ZrS3 in P21/m, 2D form, 1 layer by LDA -> calculated bandgap 1.00 eV [lab value: bulk ZrS3 (monoclinic, P21/m): optical gap 2.17 eV (single crystal, optical transmission)]
Hf4Ni4Bi3Sb in Fmm2 by r²SCAN -> calculated bandgap 0.00 eV
YSbO3 in R3m by HSE12s -> calculated bandgap 4.82 eV
CaPtP in Pmc21, (110) surface, 11.5 Å film by PBEsol -> calculated bandgap 0.00 eV
PdAuCuSn2 in P3m1, (11-20) surface, 6.6 Å film by HSE06 -> calculated bandgap 0.00 eV
Pd8Au3, (100) film, about 8 Å thick ({510} on the underlying cubic axes), with Pt for the outermost Pd by OFR2 -> calculated bandgap 0.00 eV
Ti3Ni2Si4 in C2/m by v2-sregTM -> calculated bandgap 0.00 eV
IrRhZnSn in F-43m, (110) surface, 8.8 Å film by LDA -> calculated bandgap 0.00 eV
Au2Cu3AgIn8 in P1 by HSE06 -> calculated bandgap 0.00 eV
FrRb2Br3 in P-3m1, (10-10) surface, 4.3 Å film by HSE06 -> calculated bandgap 4.20 eV
B2NP in R3m, (11-20) surface, 5.8 Å film by HSE06 -> calculated bandgap 1.63 eV
Au5Zn2Ga2 in C2/m, (001) surface, 10.5 Å film by HSEsol -> calculated bandgap 0.00 eV